| Formula | Space group | System | Theory | Remark | Result |
|---|---|---|---|---|---|
| bare TiN(100) | - | full inhibitor layer of (dimethylamino)trimethylsilane (bound by SiMe3(NMe2) → SiC5H14N* + ½ H2), 1.78 nm² cell, 2.2 molecules per nm² | rev-vdW-DF2//r2SCAN+rVV10 | r2SCAN+rVV10 missed its lab check on layers' densities and losses; its electronic state is in doubt; this layer may not form | mean reaction energy per molecule -0.67 eV; reaction energy of putting back the most weakly held molecule -0.66 eV |
| gaseous AsCl2(SMe) | - | name: dichloro(methanethiolato)arsine | ωB97M-V//ωB97X-D3(BJ) | - | S 3p share of the orbital emptied by vertical ionization 84 %; Cl 3p share of the orbital emptied by vertical ionization 7 %; H 1s share of the orbital emptied by vertical ionization 5 %; root-mean-square radius of the orbital emptied by vertical ionization 1.6 Å |
| Ga₂O₃ in the amorphous phase | - | Ga atom (bonded to 4 O; 2.90 Å from the defect) at an O vacancy holding two H (charge +2; as one H on metal and a hydroxyl; the missing O was bonded to 3 Ga; nearest metals Ga at 1.8 Å, Ga at 1.9 Å, Ga at 2.2 Å, Ga at 2.8 Å and Ga at 2.9 Å) | r2SCAN | not checked against measurements; a learned potential made the glass; without the cell's charged background, about 0.2 eV higher per unit of positive charge; with the core hole its sign may differ | initial-state Ga 1s binding-energy shift (relative to its element's mean in the defect-free film) 0.98 eV; initial-state Ga 1s binding-energy shift (relative to the same atom without the defect) 0.32 eV |
| Pca2₁ HfO₂ with La on 6.25% and Mo on 3.12% of the cation sites | - | mechanically free, single SQS configuration Hf₂₉La₂MoO₆₄, uniform polarization flip, spacer layers turn polar and polar layers turn into spacers | r2SCAN | the same calculation in r2SCAN+rVV10 missed its lab check; another path to the same state is lower; real films switch at far lower fields | intrinsic coercive field from the path's steepest slope (forward) 14.6 MV/cm; intrinsic coercive field from the path's steepest slope (backward) 9.3 MV/cm |
| Ge (Fd-3m) doped with 0.463 at.% substitutional Bi (2.0×10²⁰ cm⁻³) | - | periodic dopants in the neutral charge state, undoped r2SCAN lattice vectors, spin-orbit effects omitted, bottom of the conduction band taken at L | TASK on r2SCAN geometries | not checked against measurements | shift on doping of the lowest level into which the conduction band edge splits -0.111 eV; spectral weight of the lowest level into which the conduction band edge splits 23 %; shift on doping of the second-lowest level into which the conduction band edge splits -0.015 eV; spectral weight of the second-lowest level into which the conduction band edge splits 75 % |
| skutterudite RhP₃ | - | geometry optimized at the r²SCAN level | LAK + Boltzmann transport with a constant mean free path | the same calculation in r2SCAN missed its lab check; its Fermi surface is small, so slight doping could change this greatly; the mean Hall coefficient's sign depends on the scattering that is assumed | ordinary weak-field Hall coefficient at 295 K (negative if electron-like) -44.0 ×10⁻¹⁰ m³/C |
| amorphous SiO₂ with 4.1×10¹⁴ OH/cm² | - | reaction Ru(tmm)(CO)3 → Ru(tmm)(CO)2* + CO (Ru(tmm)(CO)3 = tricarbonyl(trimethylenemethane)ruthenium) at a full inhibitor layer of acetic acid (bound by AcOH + OH* → C2H3O2* + H2O; 3.4 per nm²), less one molecule per cell,, surface cell area 1.45 nm² | ωB97M-V//r2SCAN+rVV10 | not checked against measurements; one patch of a glass that a learned potential made; the slab has a lower form | transition-state energy (relative to the separated reactants) 0.99 eV; activation barrier (from the adsorbed state) 1.68 eV; shift of the transition-state energy by the inhibitor (inhibited less uninhibited surface, each at its best site) 0.15 eV; reaction energy (from the separated reactants to the adsorbed products) 0.67 eV; reaction energy (from the separated reactants to the separated products) 0.96 eV |
| loss of Cl⁻ from gaseous GeCl₂I₂⁻ to give GeClI₂ | - | - | ωB97M-V//ωB97X-D3(BJ) | not checked against measurements | dissociation energy at 0 K 2.46 eV |
| periodic (101) heterostructure of rutile-structured TiO₂ and SnO₂ | - | alternating 1 and 1 cation planes, zero stress, space group Pc, ideal rutile axes | LDA | not checked against measurements | lattice constant a 4.620 Å; lattice constant b 4.655 Å; lattice constant c 3.072 Å; volume per formula unit 33.03 Å³; largest deviation of a cell angle from 90° 0.1 degrees |
| the gas-phase dissociative ionization e⁻ + SiCl(NH2)2 → SiCl(NH2) + NH2⁺ + 2 e⁻ | - | - | PBE0-D3(BJ)//ωB97X-D3(BJ) | not checked against measurements | thermochemical threshold energy at 0 K 13.69 eV |
| gas-phase electron-impact dissociative ionization e + AlHFCl → AlHCl⁺ + F + 2e | - | - | CCSD(T)//ωB97X-D3(BJ) | not checked against measurements | thermochemical threshold energy at 0 K 14.20 eV |
| Si₀.₅Ge₀.₅(100)-(2×1):H (one H per dimer atom) | - | etch step (*Ge)Si(OH)3 + H2O(g) → *GeH + Si(OH)4(g) (H2O breaking the last Si-Ge back bond; once the site has reacted with 2 H2O), four-coordinate Si site, Si-O = 1.63/1.64/1.64 Å and Si-Ge = 2.39 Å in the initial state, 2.39 Å bond dissociates, 1.22 nm² periodic cell | rev-vdW-DF2//r2SCAN+rVV10 | r2SCAN+rVV10 missed its lab check on barriers; may include the relief of strain in an etched pit; one random arrangement of the alloy | reverse barrier (from the adsorbed products) 1.77 eV |
| L12 Pd₃Sc | Pm3̄m, No. 221 | - | r2SCAN + SOC | not checked against measurements | Fermi surface area summed over both spins 25.2 Å⁻²; mean Fermi velocity 5.63 ×10⁵ m/s; density of states at the Fermi level 0.612 states/(eV atom) |
| (111)-oriented surface of orthorhombic Pca21 ZrO₂ | - | polar axis c, with water at a chemical potential of -1.0 eV from a free molecule's energy at 0 K, lowest termination found, mean of both sides, with H⁺ taken off on the polarization's positive face and H⁺ added on its negative one | r2SCAN+rVV10 | this method missed its lab check | surface energy 1.07 J/m² |
| PtZr₆Sb₂ | P6̄2m, No. 189 | geometry optimized at the r²SCAN level | LAK + Boltzmann transport with a constant mean free path | not checked against measurements | transverse orbital magnetoresistance Δρ/ρ (averaged over three axes, with field times mean free path at 100 T nm) 1.1 %; transverse orbital magnetoresistance Δρ/ρ (averaged over three axes, with field times mean free path at 1000 T nm) 44 %; longitudinal orbital magnetoresistance Δρ/ρ (averaged over three axes, with field times mean free path at 100 T nm) 0.59 %; longitudinal orbital magnetoresistance Δρ/ρ (averaged over three axes, with field times mean free path at 1000 T nm) 23 % |
| diamond cubic Si | Fd3̄m, No. 227 | Re on a lattice site, total magnetic moment 1 μB for q = 0 and 0 μB for q = -1 | HISS | such barriers missed their lab check, and real ones can be far lower | classical capture barrier from the configuration-coordinate curves (electron capture at charge 0) 1.45 eV; Marcus capture barrier (electron capture at charge 0) 1.46 eV; Marcus capture barrier (hole capture at charge -1) 1.98 eV |